[DFT (PBEsol)] InAl7P2As6 (space group R3m, rhombohedral), neutral V_Al (site 7 of 7), 48-atom cell, from the pure elements: defect formation enthalpy ΔHf = 4.0 eV
[optB88-vdW] CaBiBS4 (space group P-1, triclinic), neutral Ca_i, 28-atom cell, from the pure elements (remark: doubtful: it includes the strain energy of another functional's geometry): defect formation enthalpy ΔHf = -1.8 eV
[DFT (PBEsol)] Ta5Mo4Fe intermetallic (space group P4/mmm, tetragonal), neutral V_Mo (8-fold site), 40-atom cell, from the pure elements: defect formation enthalpy ΔHf = 3.5 eV
[r2SCAN meta-GGA] NbTi3O8 (niobium titanium oxide) (space group Cm, monoclinic), neutral V_O (site 3 of 8), 36-atom cell, from the pure elements: defect formation enthalpy ΔHf = 5.6 eV
[DFT (PBEsol)] LaFeAl11 intermetallic (space group P-1, triclinic), neutral La_Al (next to 8 Al and 1 Fe), 26-atom cell, from the pure elements: defect formation enthalpy ΔHf = 1.6 eV
[MACE-MPA-0 (machine-learned potential)] WRu3Ge4 (tungsten ruthenium germanide) (space group R3, rhombohedral), neutral V_W, 32-atom cell, from the pure elements: defect formation enthalpy ΔHf = 0.3 eV
[SevenNet-l3i5 (machine-learned potential)] TiCoPtAl intermetallic (space group R3m, rhombohedral), neutral Pt_Co, 32-atom cell, from the pure elements: defect formation enthalpy ΔHf = -0.4 eV
[HSE06 hybrid DFT] In6AlP2As5 (space group Cm, monoclinic), neutral In_P (next to 4 In), 42-atom cell, from the pure elements (remark: doubtful: it includes the strain energy of another functional's geometry): defect formation enthalpy ΔHf = 2.8 eV
[optB88-vdW] Si7GeSn6 (space group Imm2), neutral Sn-on-Si antisite (site 5 of 7), 28-atom cell, from the pure elements (remark: doubtful: it includes the strain energy of another functional's geometry): defect formation enthalpy ΔHf = 0.3 eV
[PET-OMat-S (machine-learned potential)] Pt4CuSe8 (platinum copper selenide) (space group R-3m, rhombohedral), neutral Cu_Se (3-fold site), 26-atom cell, from the pure elements: defect formation enthalpy ΔHf = 2.2 eV
[HSE06 hybrid DFT] YSc2GaN4 (yttrium scandium gallium nitride) (space group R3m, rhombohedral), neutral Y_Ga (site 2 of 2), 48-atom cell, from the pure elements: defect formation enthalpy ΔHf = -2.9 eV
[HSE06 hybrid DFT] Ta2FeB2 (space group P4/mbm), neutral Fe vacancy, 30-atom cell, from the pure elements (remark: doubtful: it includes the strain energy of another functional's geometry): defect formation enthalpy ΔHf = 2.2 eV
[r²SCAN+D3(BJ)] Sn3Pt2S8Se2 (space group P3m1, trigonal), neutral V_S (site 3 of 8), 60-atom cell, from the pure elements: defect formation enthalpy ΔHf = 2.1 eV
[r2SCAN meta-GGA] Sr3IrO6 (strontium iridium oxide) (space group P2_1/c, monoclinic), neutral V_O (site 1 of 3), 40-atom cell, from the pure elements (remark: not the ground state): defect formation enthalpy ΔHf = 3.1 eV
[r2SCAN meta-GGA] LaAu4AgGa2 intermetallic (space group R-3m, rhombohedral), neutral La_i, 32-atom cell, from the pure elements (remark: doubtful): defect formation enthalpy ΔHf = 1.4 eV
[HSE06 hybrid DFT] CoPtNiSi3 (space group R3m), neutral Si vacancy (next to 1 Co, 3 Ni, 3 Pt and 3 Si), 24-atom cell, from the pure elements (remark: doubtful: it includes the strain energy of another functional's geometry): defect formation enthalpy ΔHf = 2.3 eV
[HSE06+D3(BJ)] Sb8Te3 (space group C2/m, monoclinic), neutral V_Sb (site 2 of 4), 33-atom cell, Sb-rich (remark: doubtful: it includes the strain energy of another functional's geometry): defect formation enthalpy ΔHf = 2.3 eV
[BEEF-vdW] V6RhCo intermetallic (space group Pm-3, cubic), neutral v_Rh, 32-atom cell, from the pure elements (remark: doubtful: it includes the strain energy of another functional's geometry): defect formation enthalpy ΔHf = 4.1 eV
[MACE-MPA-0 (machine-learned potential)] SrLaTi2O6 (space group I-42m), neutral O vacancy (4-fold site), 40-atom cell, from the pure elements: defect formation enthalpy ΔHf = 6.3 eV
[MS0] ordered Hg0.5Zn0.5Se (space group Pmn2_1, orthorhombic), neutral F_i, 32-atom cell, from the pure elements (remark: doubtful: it includes the strain energy of another functional's geometry): defect formation enthalpy ΔHf = -1.3 eV
[r2SCAN meta-GGA] HfCoSi (hafnium cobalt silicide) (space group Pnma, orthorhombic), neutral Si_i, 24-atom cell, from the pure elements: defect formation enthalpy ΔHf = 2.9 eV
[r²SCAN+SOC] Nb2WAlC2 (niobium tungsten aluminum carbide) (space group P6_3mc, hexagonal), neutral Al_W, 48-atom cell, from the pure elements: defect formation enthalpy ΔHf = 0.5 eV
[DFT-LDA] Mg2NiAg intermetallic (space group Fm-3m, cubic), neutral V_Ag, 32-atom cell, from the pure elements: defect formation enthalpy ΔHf = 0.7 eV
[HSE06 hybrid DFT] Sc2ZnSnN4 (space group Pm), neutral Sn-on-Sc antisite (site 2 of 2), 32-atom cell, from the pure elements (remark: doubtful: it includes the strain energy of another functional's geometry): defect formation enthalpy ΔHf = 5.1 eV